Computed values

When a Ga atom (bonded to 5 O; 3.95 Å from the defect) at an O vacancy (charge +2; the missing O was bonded to 2 In, 1 Ga and 1 Zn; nearest metals Zn at 1.8 Å, Ga at 2.5 Å, In at 2.6 Å, In at 2.7 Å and Zn at 3.5 Å) in amorphous In-Ga-Zn oxide (In:Ga:Zn = 4:2:3) is calculated with HSE06 on r²SCAN geometries (remark: such values missed their lab check; a learned potential made the glass; the structure isn't a minimum in HSE06), the quadrupole coupling C_Q of ⁷¹Ga is 17.9 MHz. When a Ga atom (neighbours O at 1.84, 1.85 and 1.87 Å; H at 1.65 Å; nearest metal Zn at 3.17 Å; 1.65 Å from the defect) at an O vacancy holding two H (charge +2; as one H on metal and a hydroxyl; the missing O was bonded to 1 In, 1 Ga and 2 Zn; nearest metals Ga at 1.8 Å, In at 2.1 Å, Zn at 2.4 Å, Zn at 2.5 Å and In at 3.5 Å) in amorphous InGaZnO4 quenched at 270 K/ps is calculated with LAK on r²SCAN geometries (remark: such values missed their lab check; a learned potential made the glass; the sign means little, as η is near 1), the quadrupole coupling C_Q of ⁷¹Ga is 10.0 MHz and the field-gradient asymmetry η is 0.93. We ran HSE06 on r²SCAN geometries on a Ga atom (bonded to 4 O; 3.32 Å from the defect) at an O vacancy (charge 0; the missing O was bonded to 1 In and 2 Ga; nearest metals Ga at 1.6 Å, Ga at 1.7 Å, In at 2.0 Å, Ga at 3.0 Å and Ga at 3.3 Å) in amorphous In-Ga-Zn oxide (In:Ga:Zn = 1:4:1) (remark: such values missed their lab check; a learned potential made the glass) and found that its quadrupole coupling C_Q of ⁷¹Ga is -18.1 MHz. When a Ga atom (bonded to 4 O at 1.80 to 1.98 Å) in amorphous In-Ga-Zn oxide (In:Ga:Zn = 1:3:6) (defect-free, quenched sample 2) is calculated with LAK on r²SCAN geometries (remark: such values missed their lab check; a learned potential made the glass), the quadrupole coupling C_Q of ⁷¹Ga is 30.4 MHz. When a Ga atom (bonded to 4 O; 3.02 Å from the defect) at an O vacancy (charge +2; the missing O was bonded to 2 Ga and 1 Zn; nearest metals Zn at 2.2 Å, Ga at 2.3 Å, Ga at 2.3 Å, Ga at 3.0 Å and Ga at 3.2 Å) in a-InGaZnO (In:Ga:Zn = 1:2:1) is calculated with LAK on r²SCAN geometries (remark: such values missed their lab check; a learned potential made the glass), the quadrupole coupling C_Q of ⁷¹Ga is 8.1 MHz. We ran r2SCAN on a Ga atom (bonded to 4 O; 3.14 Å from the defect) at an O vacancy (charge +2; the missing O was bonded to 2 In and 1 Zn; nearest metals In at 2.3 Å, In at 2.4 Å, Zn at 2.8 Å, In at 2.8 Å and In at 3.1 Å) in a-InGaZnO (In:Ga:Zn = 2:1:2) (remark: such values missed their lab check; a learned potential made the glass) and found that its quadrupole coupling C_Q of ⁷¹Ga is -9.8 MHz and its field-gradient asymmetry η is 0.40. When a Ga atom (bonded to 5 O; 3.78 Å from the defect) at an O vacancy holding two H (charge +2; as one H on metal and a hydroxyl; the missing O was bonded to 3 Ga; nearest metals Ga at 1.8 Å, Ga at 1.9 Å, Ga at 2.2 Å, Ga at 2.8 Å and Ga at 2.9 Å) in Ga2O3 (amorphous) is calculated with HSE06 on r²SCAN geometries (remark: such values missed their lab check; a learned potential made the glass), the quadrupole coupling C_Q of ⁷¹Ga is -19.2 MHz. When a Ga atom (bonded to 4 O; 1.94 Å from the defect) at an O vacancy (charge +2; the missing O was bonded to 2 Ga and 1 Zn; nearest metals Ga at 1.7 Å, Zn at 1.9 Å, Ga at 1.9 Å, Zn at 3.3 Å and In at 3.3 Å) in a-InGaZnO (In:Ga:Zn = 1:1:2) is calculated with r2SCAN (remark: such values missed their lab check; a learned potential made the glass; the structure isn't a minimum in HSE06; includes a lasting rearrangement of the glass), the quadrupole coupling C_Q of ⁷¹Ga is 12.3 MHz and the field-gradient asymmetry η is 0.85. We ran r2SCAN on a Ga atom (bonded to 4 O; 3.26 Å from the defect) at interstitial H (charge -1; as a hydroxyl; nearest metals Zn at 2.3 Å, Zn at 2.4 Å, Ga at 2.6 Å, Ga at 2.6 Å and Ga at 2.9 Å) in amorphous ternary oxide containing gallium and zinc in a mole ratio of 1 to 2 (remark: such values missed their lab check; a learned potential made the glass; metals trap two of the electrons, and in HSE06 such forms are almost never as stable as charge +1) and found that its quadrupole coupling C_Q of ⁷¹Ga is 8.4 MHz and its field-gradient asymmetry η is 0.82. We ran HSE06 on r²SCAN geometries on a Ga atom (bonded to 5 O at 1.84 to 2.07 Å) in amorphous In-Ga oxide (In:Ga = 3:1) (defect-free, quenched sample 2) (remark: such values missed their lab check; a learned potential made the glass) and found that its quadrupole coupling C_Q of ⁷¹Ga is -15.9 MHz. We ran LAK on r²SCAN geometries on a Ga atom (bonded to 5 O; 3.55 Å from the defect) at an O vacancy holding one H (charge +1; as H on metal; the missing O was bonded to 1 In and 2 Ga; nearest metals Ga at 1.7 Å, In at 2.0 Å, Ga at 2.8 Å, Ga at 2.9 Å and Ga at 3.3 Å) in a-InGaZnO (In:Ga:Zn = 2:3:1) (remark: such values missed their lab check; a learned potential made the glass) and found that its quadrupole coupling C_Q of ⁷¹Ga is -11.9 MHz. When a Ga atom (bonded to 4 O at 1.84 to 1.88 Å) in amorphous In-Ga oxide (In:Ga = 1:2) (defect-free, quenched sample 1) is calculated with r²SCAN with semicore states (remark: such values missed their lab check; a learned potential made the glass), the quadrupole coupling C_Q of ⁷¹Ga is -18.0 MHz. When a Ga atom (bonded to 4 O; to 5 O without the defect; 2.14 Å from the defect) at an O vacancy holding one H (charge +1; as H on metal; the missing O was bonded to 2 In and 2 Ga; nearest metals Ga at 2.1 Å, In at 2.2 Å, In at 2.2 Å, Ga at 2.4 Å and In at 3.5 Å) in a-InGaZnO (In:Ga:Zn = 3:2:1) is calculated with r2SCAN (remark: such values missed their lab check; a learned potential made the glass), the quadrupole coupling C_Q of ⁷¹Ga is 9.6 MHz and the field-gradient asymmetry η is 0.70. When a Ga atom (bonded to 4 O at 1.82 to 1.88 Å) in a-InGaZnO (In:Ga:Zn = 2:1:1) (pristine, quenched model 7) is calculated with LAK on r²SCAN geometries (remark: such values missed their lab check; a learned potential made the glass), the quadrupole coupling C_Q of ⁷¹Ga is 11.0 MHz. We ran r2SCAN on a Ga atom (bonded to 5 O at 1.87 to 2.00 Å) (the lower in coupling of 2 such) in a-InGaZnO (In:Ga:Zn = 1:3:2) (pristine, quenched model 7) (remark: such values missed their lab check; a learned potential made the glass) and found that its quadrupole coupling C_Q of ⁷¹Ga is -20.4 MHz and its field-gradient asymmetry η is 0.70. When a Ga atom (bonded to 4 O; 3.56 Å from the defect) at interstitial H (charge -1; as H on metal; nearest metals Zn at 1.7 Å, In at 2.0 Å, Zn at 2.4 Å, Zn at 3.1 Å and Ga at 3.3 Å) in amorphous In-Ga-Zn oxide (In:Ga:Zn = 1:1:4) is calculated with LAK on r²SCAN geometries (remark: such values missed their lab check; a learned potential made the glass; usually not the lowest form at this charge), the quadrupole coupling C_Q of ⁷¹Ga is 21.7 MHz.